* amorphous In-Ga-Zn oxide (In:Ga:Zn = 1:4:1), Ga atom (bonded to 5 O at 1.88 to 2.03 Å), defect-free, quenched sample 8: LAK on r2SCAN geometries (remark: such values missed their lab check; a learned potential made the glass; the sign means little, as η is near 1) C_Q(⁷¹Ga) -19.8 MHz
* a-In-Ga-O (cation ratio In:Ga = 2:1), Ga atom (bonded to 5 O at 1.83 to 2.19 Å), defect-free, quenched sample 7: LAK on r2SCAN geometries (remark: such values missed their lab check; a learned potential made the glass; the sign means little, as η is near 1) C_Q(⁷¹Ga) 12.1 MHz
* F-passivated 2×1 Si(100) surface with each dimer atom capped by a single F, one impact of a neutral 25 eV Cl atom, incident along the normal, aimed at a point 0.1 Å from the highest Si atom, on a line that passes 0.59 Å from F 1.5 Å above the top and 0.10 Å from Si at the top, slab at 0 K: r2SCAN molecular dynamics (remark: one trajectory, not a mean) kinetic energy of the retained atoms at the end of the 490 fs run 5.11 eV, final potential energy gain after 490 fs 8.41 eV, energy transferred to the surrounding solid, modelled by damping, over the full 490 fs trajectory 11.58 eV
* polar orthorhombic (Pca21) ZrO2 with Ti on 12.5% of the cation sites, (001) film at +2% biaxial strain, one quasi-random Zr28Ti4O64 cell, uniform polarization reversal with the polar and spacer layers swapping roles: r2SCAN+rVV10 cell volume per cation at the saddle point 34.47 Å^3, calculated bandgap energy (at the transition state) 3.46 eV
* the reaction TiCpCl3* + SiH3* → TiCpCl2* + SiH3Cl* on Si-terminated C49-TiSi2(021) (axes a < c < b): r2SCAN+rVV10//rev-vdW-DF2 (remark: the same calculation in rev-vdW-DF2 missed its lab check; an adsorbed state has a lower form, perhaps behind a barrier; a lower minimum lies just before the saddle; only an estimate, as no saddle converged) E_act vs. separately adsorbed reactants 1.44 eV
* the reaction HfCpNCl2* + H* → HfCpNCl* + HCl* on Hf/N-terminated HfN(100): RPBE//rev-vdW-DF2 (remark: freeing the products takes more than this barrier; only an estimate, as no saddle converged; a reactant or product has no intact minimum) E_act vs. separately adsorbed reactants 1.88 eV
* 3C-SiC (F-43m), Rh on Si's site, net spin 0 μB at charge +1 and 1 μB at charge 0: HSE (remark: from an extrapolated curve; such barriers missed their lab check, and real ones can be far lower) classical electron-capture energy barrier from the crossing of the configuration-coordinate curves, initial charge +1 0.04 eV
* rutile SnO2 (P42/mnm), N on O's site, net spin 2 μB at charge +1 and 1 μB at charge 0: HSE06 + one-dimensional multiphonon theory (remark: one charge is never the lowest (negative U); other routes probably dominate; such values missed their lab check badly, and real capture can be far faster) hole capture cross section by direct multiphonon emission at 300 K for the defect in charge state 0 2.4e-19 cm², hole capture cross section by direct multiphonon emission at 150 K for the defect in charge state 0 5.6e-20 cm², hole capture cross section by direct multiphonon emission at 450 K for the defect in charge state 0 5e-19 cm², direct multiphonon rate coefficient for hole capture at T = 300 K into the defect with initial charge q = 0 2.3e-12 cm³/s, thermal activation energy of σ_p near 300 K, hole capture by the defect in charge state 0 0.05 eV
* Al2O3(0001) (α phase, bare surface), band of the C-H stretch of CH3 bonded to N (the higher in wavenumber of 2 such; 2 modes per cell) at the reacting site after the step SiMe2(NMe2)2 → SiMe2(NMe2)* + NMe2*, 1.4 nm² cell: rev-vdW-DF2 (remark: other bonds also changed, which the equation doesn't show; the product may have lower forms) mean bond length ⟨r⟩ of the stretching bonds 1.104 Å
* hydroxylated hexagonal La2O3(0001), with 10.0 OH per nm², surface O atom (bonded to H and 2 La; accepting an H bond from O, donating an H bond to Cl; level with the adsorbate-free surface's top heavy atom) beside reacted SiHCl3 (split into Cl2HSi (on O) and Cl (on La)), coverage 0.83 per nm²: HSE06 ΔSCF on r2SCAN+rVV10 geometries (remark: its lab check passed, but had no case like this; one of several forms of this termination; the surface is metastable, as it has a lower form; other products may be lower; a little less sure, as it converged slowly) O 1s core-level binding energy (CLBE, from the surface's pre-adsorption vacuum level, aligned to one measured peak) 534.50 eV
* MgO (Fm-3m, no. 225), Ga–Ti complex (Ga_Mg–Ti_Mg), charge -1, spin 1, about C2v symmetry, nucleus: O with 5 Mg at 2.05 to 2.15 Å and 1 Ga at 2.18 Å, 4.56 Å from the atom with the most spin, mean of 2 alike: r2SCAN on HSE06 geometries oxygen-17 quadrupole coupling constant (QCC) -0.92 MHz, spin density integrated over the atom's Voronoi cell -0.011 electrons
* In2O3 (Ia-3) with Ce on 6.25% of the In sites (1.9×10²¹ cm⁻³), periodic array of neutral dopants, site beside 6 O, at the undoped r2SCAN lattice, site symmetry 2, no spin-orbit coupling: HSE06 on r2SCAN geometries (remark: not checked against measurements; another form is close in energy, and other methods may prefer it; dopant states pin the Fermi level, so the carrier count is an estimate) doping-induced valence band edge shift (aligned at the host cores) -0.039 eV, unfolded spectral weight of the valence band maximum 81 %, fraction of the valence band edge state on cerium 1.9 %, energy of the minority-spin valence band edge relative to the majority-spin edge -0.009 eV, energy shift of the bottom of the conduction band on doping, with the cores of the host atoms lined up 0.255 eV, spectral weight P_Km(k) of the conduction band edge state 90 %
* zircon-type HfSiO4, Al–B complex (Al_Si–B_Si), in its lowest form at each charge: HSE (remark: not checked against measurements) lowest principal elastic dipole moment at charge 0 (positive sign: defect expands the lattice) -2.4 eV, intermediate principal elastic dipole component, charge 0 (sign convention: positive = expansive) 9.8 eV, largest principal value of the elastic dipole tensor in charge state 0 (positive for lattice expansion) 10.2 eV
* reaction Mo(N(CH3)2)4* → Mo(CH3NCH2)(N(CH3)2)3* + H* on Mo(321) precovered with 10.8 H per nm², 1.67 nm² cell: harmonic transition-state theory on rev-vdW-DF2 (remark: this method missed its lab check on clean surfaces' barriers; the barrier may be too low, as DFT didn't follow the whole path; may be too fast, as any rise to the separated fragments isn't counted) decadic logarithm of the forward rate coefficient in s⁻¹ at 200 °C 9.5, decadic logarithm of the forward rate coefficient in s⁻¹ at 300 °C 10.0, decadic logarithm of the forward rate coefficient in s⁻¹ at 400 °C 10.4, log10 γ (reaction probability per gas-phase collision with the surface, no blocking by the layer, 300 °C) 0.0
* Al-site-doped AlAs (F-43m) with 6.8×10²⁰ Ge atoms per cm³ (3.12% of that sublattice), periodic array of neutral dopants, at the undoped r2SCAN lattice, no spin-orbit coupling: r²SCAN (remark: not checked against measurements) doped-to-undoped conduction band velocity ratio at the filling level for one electron per dopant, corrected for supercell band folding 0.97, Bloch spectral weight of the unfolded CB where E_F would lie if each dopant donated one electron 83 %, projection of the conduction band onto Ge atoms at the Fermi energy for one electron per dopant atom 8.8 %, conduction-band character from the original atom on the dopant site before substitution, at the one-electron-per-dopant Fermi level 1.8 %
* aqueous cleavage of the Ge-O bond of Ge(GeH3)(OH)2-OGeH3 (a cluster model of germanium's native oxide) by water, 3 further explicit waters, in pure water, associative path: LC-ωPBE-D3(BJ)/SMD//B3LYP-D4 (remark: this method missed its lab check; in ωB97M-V/SMD it lies below a neighboring minimum, so is no barrier from that side) relative free energy of TS2 at 25 °C (Ge-O cleavage, separated reactants taken as zero) 39.8 kJ/mol
* α-GaN, P–F complex (P_N–F_i), net spin 1 μB at charge 0 and 0 μB at charge -1: HISS (remark: one charge is never the lowest (negative U); such values missed their lab check) vertical emission energy for radiative electron capture at charge state 0 1.46 eV, vertical optical ionization energy, electron to the conduction band, initial charge state -1 3.40 eV, classical (Franck-Condon) emission energy for radiative hole capture at charge -1 0.66 eV, vertical photoionization energy for hole emission from charge state 0 2.59 eV
* amorphous In-Ga-Zn oxide (In:Ga:Zn = 3:1:2), O atom (neighbours Zn at 2.02 Å (which has 4 O), Zn at 2.02 Å (4 O), In at 2.08 Å (5 O), In at 2.10 Å (5 O); 2.67 Å from the defect) at an O vacancy (charge +2; the missing O was bonded to 4 In; nearest metals In at 2.0 Å, In at 2.3 Å, In at 2.4 Å, In at 2.4 Å and Ga at 3.3 Å), 1 eV broadening, energy scale calibrated to ZnO's measured peak: r2SCAN with a full core hole (remark: not checked against measurements; a learned potential made the glass; includes a lasting rearrangement of the glass) O K-edge XANES peak height (absolute cross section, peak 1 of 5) 0.31 Mb, oxygen K-edge photoabsorption cross section at peak 2 of 5 0.84 Mb, O K-edge XANES peak cross-section (peak 3 of 5) 0.85 Mb, O K-edge absorption cross section at the 4th of 5 peaks 0.85 Mb, O K-edge absorption cross section at the 5th of 5 peaks 0.53 Mb
* HfO2 in the tetragonal P42/nmc phase with 6.25% yttrium and 3.12% molybdenum substitution on the cation sublattice, stress-free, one quasi-random Hf29Y2MoO64 cell: r2SCAN+rVV10 average AIM (Bader) charge of Y 2.26 e, average AIM (Bader) charge of Hf 2.74 e, average AIM (Bader) charge of Mo 2.82 e, average AIM (Bader) charge of O -1.36 e
* HfO2 (Pca21), Si on Hf's site next to Zr on Hf's site, charge -1, spin 1/2, about C1 symmetry: DD-PBE0 on HSE06 geometries (remark: the electron may be partly the host's own) total hafnium spin population 0.05 electrons, total oxygen spin population 0.35 electrons, total silicon spin population 0.60 electrons, total zirconium spin population 0.01 electrons
* surface reaction SiH2I2_ad → SiHI2_ad + H_ad on Si-terminated Mo3Si(110) in the presence of 5.9 coadsorbed I per nm², 1.35 nm² cell: harmonic transition-state theory on RPBE//rev-vdW-DF2 (remark: the layer rearranges into a higher form than its reference, and a lower one may exist) log10 of the backward rate constant in site⁻¹ s⁻¹ at 300 °C and unit coverages 10.8
* β-phase Si3N4(0001), clean and reconstructed, one impact of a neutral 35 eV Ar atom, incident along the normal, aimed at a point 0.1 Å from the highest atom, which is N, on a line that passes 0.10 Å from N at the top and 1.47 Å from Si 0.6 Å below the top, slab at 0 K, depths below the host's highest atom, negative above it: r2SCAN molecular dynamics (remark: one trajectory, not a mean) projectile–nearest-atom separation at 1 fs 3.37 Å, projectile–nearest-atom separation at 6 fs 2.72 Å, projectile–nearest-atom separation at 11 fs 2.10 Å, projectile–nearest-atom separation at 16.1 fs 1.61 Å, projectile–nearest-atom separation at 17.2 fs 1.55 Å, projectile–nearest-atom separation at 23.2 fs 1.46 Å
* F/Au(111) with 20.6 F atoms nm⁻² adsorbed on the originally clean surface, removal of one surface atom as AuF3(g), 0.87 nm² cell: r2SCAN+rVV10 (remark: not checked against measurements; a rebuilt layer, which a real surface needn't reach; an upper bound) ΔE_rem (minimum over sites found, any ligands supplied by the surface) 2.90 eV
* amorphous Ga-Zn oxide (Ga:Zn = 1:5), Zn atom (bonded to 4 O; 3.33 Å from the defect) at an O vacancy holding two H (charge +2; as one H on metal and a hydroxyl; the missing O was bonded to 2 Ga and 1 Zn; nearest metals Ga at 1.7 Å, Zn at 2.0 Å, Ga at 2.9 Å, Zn at 3.0 Å and Ga at 3.3 Å): LAK on r2SCAN geometries (remark: such values missed their lab check; a learned potential made the glass; the sign means little, as η is near 1) ⁶⁷Zn quadrupole coupling constant (C_Q) -19.0 MHz